Calculated properties

AgAuZn$_4$Zr$_2$ [Amm2] by r²SCAN → theoretical density 9.167 g/cm^3, average distance from each atom to its closest neighbor 2.731 Å, avg. distance from Au to its 12 NNs 2.889 Å, avg. distance from Ag to its 12 NNs 2.885 Å
Fe2CoSi [I4/mmm] by SevenNet-0 (machine-learned potential) → cell volume per atom 10.9 A^3/atom
AlFe (001) surface [Imma], 4.1-Å-thick slab by PET-OMat-S (machine-learned potential) → surface energy per unit area 1.57 J/m²
Sb$_2$ZnZr$_6$ (10$\bar{1}$0) surface [P$\bar{6}$2m], 6.6-Å-thick slab by MACE-MPA-0 (machine-learned potential) → surface energy per unit area 1.30 J/m²
ordered CdSe$_{0.25}$Te$_{0.75}$ [Amm2] by r²SCAN → cell parameter a 4.570 Å, b lattice parameter 9.135 Å, lattice constant c 12.88 Å, theoretical density 5.629 g/cm^3, average distance from each atom to its closest neighbor 2.752 Å, avg. distance from Te to its 4 NNs 2.826 Å
perovskite HfS$_3$Sr [Pnma], potassium incorporated on the strontium sublattice, 1 out of 8 by HSE06 (remark: doubtful: it includes the strain energy of another functional's geometry) → energy of substitution 4.15 eV
B11 AuTi (100) surface [P4/nmm], 6.6-Å-thick slab by r²SCAN → density of electronic states g(E) within roughly 0.2 eV on either side of the Fermi level 1.060 states/eV per atom
ordered Ta$_{0.75}$Nb$_{0.25}$B [Pm$\bar{3}$m] by PBEsol → cell volume per atom 11.9 A^3/atom